{"compound": "Pb2Bi2S5", "system": "sheet, two layers, turned 180°, S over a deeper S", "method": "TASK", "electron affinity (EA) [eV]": 4.7}